| compound | space group | case | method | result |
|---|---|---|---|---|
| tetragonal Hg3MgO4 | I4/mmm, No. 139 | - | DFT-LDA | DOS within ~0.2 eV of E_F 0.106 states/eV per atom |
| tetragonal NiTaTi2 | P4/mmm, No. 123 | - | OFR2 | DOS within ~0.2 eV of E_F 0.853 states/eV per atom; avg. Fermi velocity v_F 2.567 10⁵ m/s |
| cubic AuHf2Ru | Fm-3m, No. 225 | fixed Hf2RuCu cell | WC+SOC | DOS within ~0.2 eV of E_F 0.750 states/eV per atom; avg. Fermi velocity v_F 4.993 10⁵ m/s |
| Sc2Si | P63/mmc | - | GGA-PBEsol | DOS within ~0.2 eV of E_F 1.334 states/eV per atom |